Calculated properties

The reaction OctPO3H2 → C8H18O3P* + H* (by O-H scission, opening one of the surface's Si-O bonds; OctPO3H2 = octylphosphonic acid) on methylated amorphous SiO2 with 2.8 × 10¹⁴ Si-CH3/cm² and 1.4 × 10¹⁴ OH/cm² (SiOCH model) (2.90 nm² supercell) was studied in r2SCAN+rVV10 (remark: one patch of a glass that a learned potential made; the slab may have a lower form), where its qB(reacting Si, TS) from Bader charge analysis equals 3.22 e and its qB(reacting H, TS) from Bader charge analysis equals 0.66 e.